ordered InGa0.5Al0.5O3 in No. 146
functional: PBEsol
formation energy: -2.08 eV atom⁻¹

NbW2MoS8 in No. 187
functional: PET-OMat-S (machine-learned potential)
remark: doubtful: it includes the strain energy of another functional's geometry
formation energy: -0.85 eV atom⁻¹

MoIr in P-6m2
functional: PW91
formation energy: -0.21 eV atom⁻¹

BaCa2V2O7 in Cmcm
functional: PBE+U
formation energy: -2.98 eV atom⁻¹

MgSn2ZnO4 in Pmmm
functional: r2SCAN+rVV10
remark: doubtful: it includes the strain energy of another functional's geometry
formation energy: -1.35 eV atom⁻¹

HfSiC2 in No. 160
functional: SevenNet-l3i5 (machine-learned potential)
formation energy: -0.03 eV atom⁻¹

tetragonal perovskite SrTaNO2
functional: MACE-MPA-0 (machine-learned potential)
formation energy: -2.48 eV atom⁻¹

NaInF4 in No. 166
functional: PBE
formation energy: -2.68 eV atom⁻¹

TaBi2VO10 in No. 38
functional: PBEsol
formation energy: -1.52 eV atom⁻¹

CaCdC2O6 in No. 148
functional: AM05
remark: doubtful: it includes the strain energy of another functional's geometry
formation energy: -1.81 eV atom⁻¹

ordered PbTi0.5Zr0.5O3 in No. 25
functional: SevenNet-0 (machine-learned potential)
formation energy: -2.40 eV atom⁻¹

Cs2RbFeF6 in Fm-3m
functional: PBE+U
formation energy: -2.95 eV atom⁻¹

ordered In0.5Ga0.5S0.5Se0.5 in No. 156
functional: r2SCAN+rVV10
remark: doubtful: it includes the strain energy of another functional's geometry
formation energy: -0.69 eV atom⁻¹

PbAl2HfO6 in No. 123
functional: LDA
remark: doubtful: it includes the strain energy of another functional's geometry
formation energy: -2.84 eV atom⁻¹

AlBN2 in P-3m1
functional: rev-vdW-DF2
formation energy: -0.51 eV atom⁻¹

Pb2Zr2N3Cl3 in No. 25
functional: r2SCAN
remark: doubtful: it includes the strain energy of another functional's geometry
formation energy: -0.81 eV atom⁻¹

TiMoS4, 2D sheet
functional: PBE
formation energy: -0.98 eV atom⁻¹

wurtzite SiGe in P63mc
functional: PBE
remark: doubtful: it includes the strain energy of another functional's geometry
formation energy: 0.05 eV atom⁻¹

Ta4NiS8 in P-3m1
functional: PBE
remark: doubtful: it includes the strain energy of another functional's geometry
formation energy: -1.01 eV atom⁻¹

IrCu5 in R-3m
functional: PBE
formation energy: 0.39 eV atom⁻¹

HfTi2MoN4 in No. 156
functional: PBE
formation energy: -1.21 eV atom⁻¹

ZrSnS4, 2D sheet
functional: LDA
formation energy: -0.98 eV atom⁻¹

NiAuPb4 in No. 97
functional: MACE-MPA-0 (machine-learned potential)
formation energy: 0.04 eV atom⁻¹

In6P5As in P3m1
functional: PBEsol
formation energy: -0.20 eV atom⁻¹

ordered PtS1.4Se0.6 in No. 156, P3m1 chemical order, 10% hetero-pairs
functional: r2SCAN+rVV10
remark: doubtful: it includes the strain energy of another functional's geometry
formation energy: -0.48 eV atom⁻¹

ordered InP0.25Sb0.75 in No. 25
functional: PBEsol
formation energy: -0.09 eV atom⁻¹

ordered Sn0.5Ge0.25Si0.25O2 in No. 82
functional: PBE
remark: doubtful: it includes the strain energy of another functional's geometry
formation energy: -1.72 eV atom⁻¹

Mg4Se3Te in P3m1
functional: PET-MAD-S 1.6 (machine-learned potential)
formation energy: -1.36 eV atom⁻¹

orthorhombic RbH2PO4 in Fdd2
functional: r2SCAN
formation energy: -1.96 eV atom⁻¹
lab value: RbH2PO4 (I-42d): formation enthalpy = -1569.7 kJ/mol (298 K)

WSeTe in No. 186
functional: MACE-MPA-0+D3(BJ) (machine-learned potential)
formation energy: -0.33 eV atom⁻¹

WReS4 in No. 164
functional: PBE+D3(BJ)
formation energy: -0.68 eV atom⁻¹

Cu3Au-type NaPb3
functional: PET-OMAD-S (machine-learned potential)
formation energy: -0.13 eV atom⁻¹